Simulation summary

HSE06 run on Si vacancy near the SiO2/4H-SiC interface on the polar faces (model 3), 3.2 Å from interface 1 toward the 4H-SiC bulk, Si face (0001) of 4H-SiC in contact with SiO2, C-coordinated site, CN = 4 (remark: one site in one model; this method missed its lab check) finished: C-13 Fermi contact hyperfine constant A_iso of the most spin-polarized atom, charge state -3 = 118.2 MHz